{"compound": "hydroxylated wurtzite ZnO(0001) carrying 5.6 μ-OH per nm², after 3.7 HF per nm² were adsorbed", "system": "1.08 nm² cell", "method": "r²SCAN+rVV10", "remark": "a rebuilt layer, which a real surface needn't reach; the polar slab has an unscreened field", "mean Bader charge before the modification (surface Zn bonded to 1 F of the added atoms) [e]": 1.31, "mean Bader charge after the modification (surface Zn bonded to 1 F of the added atoms) [e]": 1.34, "mean length of the intact back bonds to O before the modification (surface Zn bonded to 1 F of the added atoms) [Å]": 2.002, "mean length of the intact back bonds to O after the modification (surface Zn bonded to 1 F of the added atoms) [Å]": 1.990}
{"compound": "the aqueous conversion of [Zr(C2O4)(H2O)6]²⁺ (dodecahedral, singlet, ligand bound by 2 carboxyl O) to [Zr(C2HO4)(OH)(H2O)4]²⁺ (pentagonal bipyramidal, singlet, ligand bound by 2 carboxyl O, protonated at carboxyl O)", "system": "balanced by liquid water; ligand, in any protonation state: oxalate", "method": "LC-ωPBE-D3(BJ)/SMD//B3LYP-D4 with no outer waters", "remark": "not checked against measurements", "standard Gibbs energy change at 25 °C [kJ/mol]": 21.2}
{"compound": "TiBr4 adsorbed on Si-terminated C54-TiSi2(111) precovered with 8.8 Br per nm²", "system": "1.36 nm² cell", "method": "r²SCAN+rVV10//rev-vdW-DF2", "remark": "the same calculation in rev-vdW-DF2 missed its lab check on clean surfaces; the surface itself rearranges; it may split as it lands; an adsorbed state may be short-lived; the layer has a lower arrangement that the search missed; the search may have missed a lower arrangement of the layer; may include a further rebuilding of the surface; the layer is metastable; it binds differently on the clean surface", "change in adsorption energy from the clean surface (positive if weaker) [eV]": 0.48}
{"compound": "beta-silicon nitride", "system": "P at the N position, charge +1, spin 1/2, on the N site with 3 Si at a mean 1.73 Å, about C3h symmetry, nucleus: Si with 3 N at 1.70 to 1.71 Å and 1 P at 2.12 Å, 2.12 Å from the atom with the most spin, mean of 3 alike", "method": "DFT-HSE06", "remark": "this charge is never the stable one; the isotropic part lacks core polarization", "isotropic ²⁹Si hyperfine coupling a [MHz]": 20.6, "axial ²⁹Si hyperfine coupling b (A∥ = a + 2b) [MHz]": 1.13}
{"compound": "gas-phase dissociative ionization e⁻ + C2H3F → CHF=CH⁺ (rearranged) + H + 2 e⁻", "system": "parent molecule: fluoroethylene", "method": "r²SCAN-D4//ωB97X-D3(BJ)", "thermochemical threshold energy at 0 K [eV]": 13.41}
{"compound": "a-In–Ga–Zn–O with cation ratio In:Ga:Zn = 2:1:3", "system": "In atom (bonded to 5 O; to 6 O without the defect; 2.59 Å from the defect) at an O vacancy holding one H (charge -1; as H on metal; the missing O was bonded to 2 In and 2 Zn; nearest metals Zn at 1.9 Å, In at 1.9 Å, Zn at 2.3 Å, In at 2.6 Å and Zn at 3.7 Å)", "method": "LAK on r²SCAN geometries", "remark": "such values missed their lab check, which had only other elements; a learned potential made the glass; it may ionize in a larger cell; metals trap two of the electrons, and in HSE06 such forms are almost never as stable as charge +1", "quadrupole coupling C_Q of ¹¹⁵In [MHz]": -204}
{"compound": "parallel bilayer of MoS2 with its upper layer shifted 1/6 of the cell's long diagonal from AbA AbA stacking", "system": "at +4% biaxial strain, sites lettered from the bottom, anions in capitals, AbA BcB is at 1/3", "method": "r²SCAN+rVV10", "remark": "not checked against measurements", "energy relative to AbA BcB stacking [meV per unit cell]": 50.59, "interlayer spacing between the facing atomic planes [Å]": 3.437, "electrostatic potential step (vacuum above minus below) [mV]": -10.3}
{"compound": "IrO2* dissociation to IrO* + O* at the (111) surface of iridium", "method": "RPBE//rev-vdW-DF2", "activation barrier from the adsorbed reactant [eV]": 0.71}